## B4N3P (Cm, no. 8), (010) surface, film 6.8 angstroms in thickness
HSE06@PBE results
ionization energy: 6.4 eV

## ordered PtSe0.25S1.75 (P3m1, no. 156), nanosheet, 2-layer
DFT-HSE06 results
remark: doubtful
ionization energy: 6.4 eV

## In2Ga2AlP5 (Cm), (010) surface, 4.0 Å film
DFT-r2SCAN results
ionization energy: 5.8 eV

## GeSnSTe (R3m), (11-20) surface, 6.3 Å film
HSE06@PBE results
ionization energy: 5.0 eV

## ordered Sn0.5Ge0.5Se (Pmc21, no. 26), nanosheet, 2-layer
PBE0@PBE results
remark: doubtful
ionization energy: 4.6 eV

## Ga6Te3SeS2, sheet
DFT (LDA) results
remark: doubtful
ionization energy: 5.0 eV

## Bi6Sb2SeS11, sheet
HSE06@PBE results
remark: doubtful: the k-points may have missed a band edge, or a crossing of bands
ionization energy: 6.5 eV

## ordered Sn0.5Ge0.5Te (Cm, no. 8), (010) surface, film 8.6 angstroms in thickness
revPBE results
ionization energy: 4.6 eV